Computed values

Calculations on Rh at the Ga position (RhGa) in InGaZnO<sub>4</sub> (IGZO) (P2/m) (Ga and Zn ordered in rows, charge +1, spin 1/2, about Cs symmetry, nucleus: In with 6 O at 2.16 to 2.23 Å, 4.98 Å from the atom with the most spin, mean of 2 alike) with PBEsol on HSE06 geometries (remark: the isotropic part lacks core polarization) yield an isotropic part of the ¹¹⁵In hyperfine interaction of 4.36 MHz and a b(¹¹⁵In) (A∥ = a + 2b) of 0.21 MHz.

With PBEsol on HSE06 geometries, we obtain for the N-Si pair (NO–SiIn) in bixbyite indium(III) oxide (charge +1, spin 1/2, on the In site with 6 O at a mean 2.19 Å, about C1 symmetry, nucleus: In with 5 O at 2.13 to 2.40 Å and 1 N at 2.14 Å, 2.14 Å from the atom with the most spin) (remark: this charge is never the stable one; the isotropic part lacks core polarization) an isotropic part of the ¹¹⁵In hyperfine interaction of -197 MHz and a b(¹¹⁵In) (A∥ = a + 2b) of -3.20 MHz.